Simulation summary

With EAM (force field), we obtain for Al$_2$Pd (Fm$\bar{3}$m) an atomic volume of 18 Å³/atom.
Calculations on SnTi$_2$ZrS$_8$ (Pm) with PBE+D3(BJ) yield a unit cell dimension a of 8.233 Å, a unit-cell parameter b of 3.516 Å, a c-axis length of 8.433 Å, a density of 3.835 g cm⁻³, an average nearest-neighbor distance ⟨d$_{NN}$⟩ of 2.451 Å and a conventional unit cell angle β of 94.52 °.
Calculations on the (10-10) surface of WMoC2 (P-3m1) (10.1 Å film) with PBE yield an average nearest-neighbor distance ⟨d$_{NN}$⟩ of 2.154 Å, a film thickness (nucleus to nucleus) of 8.761 Å and a minimum nearest-neighbour distance of 2.098 Å.
With LDA, we obtain for a neutral oxygen self-interstitial in ordered Hf$_{0.5}$Ti$_{0.5}$O$_2$ (Pmc2$_1$) (24-atom supercell, elemental reference states) (remark: doubtful: it includes the strain energy of another functional's geometry) a formation enthalpy of 0.2 eV.